DFT results

With r²SCAN, we obtain for HfSnPt$_{2}$S$_{8}$ in C2/m, no. 12 an E$_{rel}$ (reference: C2/m ordering, 67% unlike pairs) of 0.070 meV/atom. With r²SCAN, we obtain for Cd3ZnHg2O6 in C2/m (C2/m order with 33% unlike pairs) an E$_{rel}$ (reference: C2/m ordering, 67% unlike pairs) of -17.40 meV/atom.